First-principles data

Task: estimate the PET-OMat-S (machine-learned potential) result for Pt3Pd2Cu (P-3m1).
Answer: elastic constant C44 37.38 GPa, Poisson's ratio (Hill average) 0.372, longitudinal speed of sound in a polycrystal 4.179 km/s, transverse speed of sound in a polycrystal 1.889 km/s and elastic Debye temperature 257.7 K

Q: What does PET-OMat-S (machine-learned potential) give for Mo$_3$HfN$_2$ (P4mm)?
A: The elastic constant C44 is 109.7 GPa, the Poisson's ratio (Hill average) is 0.294, the longitudinal speed of sound in a polycrystal is 6.261 km/s, the transverse speed of sound in a polycrystal is 3.379 km/s and the elastic Debye temperature is 482.2 K.

Task: estimate the EAM (force field) result for Au$_7$PtPd (P$\bar{3}$1m).
Answer: elastic constant C44 25.97 GPa, Poisson's ratio (Hill average) 0.417, longitudinal speed of sound in a polycrystal 3.355 km/s, transverse speed of sound in a polycrystal 1.264 km/s and elastic Debye temperature 167.8 K

Q: What does PET-OMat-S (machine-learned potential) give for In$_2$Sc$_2$YN$_5$ (I4/mmm)?
A: The elastic constant C44 is 111.3 GPa, the Poisson's ratio (Hill average) is 0.231, the longitudinal speed of sound in a polycrystal is 7.054 km/s, the transverse speed of sound in a polycrystal is 4.174 km/s and the elastic Debye temperature is 587.4 K.

Task: estimate the SevenNet-0 (machine-learned potential) result for Mn3PbGe2 (P6/mmm).
Answer: elastic constant C44 47.18 GPa, Poisson's ratio (Hill average) 0.274, longitudinal speed of sound in a polycrystal 4.192 km/s, transverse speed of sound in a polycrystal 2.339 km/s and elastic Debye temperature 301.2 K

Q: What does PET-OMat-S (machine-learned potential) give for CrFe5Al2 (I4/mmm)?
A: The elastic constant C44 is 139.8 GPa, the Poisson's ratio (Hill average) is 0.236, the longitudinal speed of sound in a polycrystal is 6.580 km/s, the transverse speed of sound in a polycrystal is 3.869 km/s and the elastic Debye temperature is 568.1 K.

Q: What does MACE-MPA-0+D3(BJ) (machine-learned potential) give for CaHgPH (R-3m)?
A: The elastic constant C44 is 37.78 GPa, the Poisson's ratio (Hill average) is 0.227, the longitudinal speed of sound in a polycrystal is 3.985 km/s, the transverse speed of sound in a polycrystal is 2.367 km/s and the elastic Debye temperature is 296.2 K.

Task: estimate the SevenNet-l3i5 (machine-learned potential) result for Y$_2$STeH$_2$ (P$\bar{3}$m1).
Answer: elastic constant C44 44.34 GPa, Poisson's ratio (Hill average) 0.273, longitudinal speed of sound in a polycrystal 5.241 km/s, transverse speed of sound in a polycrystal 2.928 km/s and elastic Debye temperature 373.1 K

Q: What does PET-OMat-S (machine-learned potential) give for AlGaRh$_2$Fe$_2$Ti$_2$ (P$\bar{4}$m2)?
A: The elastic constant C44 is 104.6 GPa, the Poisson's ratio (Hill average) is 0.264, the longitudinal speed of sound in a polycrystal is 6.427 km/s, the transverse speed of sound in a polycrystal is 3.641 km/s and the elastic Debye temperature is 508.8 K.

Task: estimate the MACE-MPA-0 (machine-learned potential) result for VSiC$_2$ (P3m1).
Answer: elastic constant C44 64.51 GPa, Poisson's ratio (Hill average) 0.312, longitudinal speed of sound in a polycrystal 8.320 km/s, transverse speed of sound in a polycrystal 4.351 km/s and elastic Debye temperature 650.6 K

Task: estimate the PET-MAD-S 1.6 (machine-learned potential) result for AgCaSb (P$\bar{6}$m2).
Answer: elastic constant C44 18.47 GPa, Poisson's ratio (Hill average) 0.261, longitudinal speed of sound in a polycrystal 3.704 km/s, transverse speed of sound in a polycrystal 2.106 km/s and elastic Debye temperature 235.0 K

Task: estimate the r²SCAN result for LuRu (Pm-3m).
Answer: elastic constant C44 46.73 GPa, Poisson's ratio (Hill average) 0.318, longitudinal speed of sound in a polycrystal 4.120 km/s, transverse speed of sound in a polycrystal 2.129 km/s and elastic Debye temperature 269.3 K